{"formula": "zincblende ZnS", "case": "-1.5% biaxial strain in the (001) plane", "xc": "PBEsol", "remark": "doubtful", "mean in-plane stress, positive in tension [GPa]": -1.665}